Simulation summary

Within GGA-PBE, the (10-11) face of rhombohedral bismuth (18.9 Å film) is found to have a work function of 4.25 eV. As measured, Bi (rhombohedral, R-3m) has a work function of 4.34 eV.